DFT results

DFT-PBEsol run on Al3As2Sb [I-4m2] (remark: doubtful) finished: electron band mass = 0.33 m₀
GFN1-xTB (tight binding) run on MoSSe [P-6m2], -1.6% biaxial strain in the (0001) plane (remark: doubtful: it relaxed to a cell whose proportions differ from the given one's by over 8%) finished: E(ε) − E(0) = 5.275 meV atom⁻¹, average in-plane stress (tensile positive) = -2.862 GPa
DFT-PBE run on B2 CoAl [Pm-3m] finished: DOS within ~0.2 eV of EF = 0.441 states/eV per atom, avg. Fermi velocity vF = 3.130 10⁵ m/s
DFT-PBE run on Zr2AlN MAX phase, (0001) biaxial strain, ε = -2% finished: a-axis length = 3.188 Å, lattice parameter c = 14.63 Å, density = 5.760 g/cm³, mean distance to the closest neighbouring atom = 2.438 Å, minimum distance from N to its nearest neighbors = 2.252 Å, first-shell N bond distance (max.) = 2.252 Å